crystal	space group	method	formation energy [eV per atom]
Al₂WO₆	Pbcn	r2SCAN+U	-2.85
CsNaLi6Si8O20	C2/m	r2SCAN+rVV10	-2.81
Rh₃In₂Al	P2/m	r²SCAN	-0.68
FeCoPt₂	P4/mmm	r²SCAN	-0.29